DFT results

With DFT-r2SCAN, we obtain for a V_In (q = 0) center in tetragonal Al2InN4Y [I-4] (40-atom supercell, elemental reference states) a defect formation energy of 5.32 eV. With DFT (LDA), we obtain for a neutral As-on-Ga antisite (site 2 of 6) in Ga6AlP4As3 [Imm2] (28-atom cell, from the pure elements) (remark: doubtful: it includes the strain energy of another functional's geometry) a defect formation energy of 2.31 eV.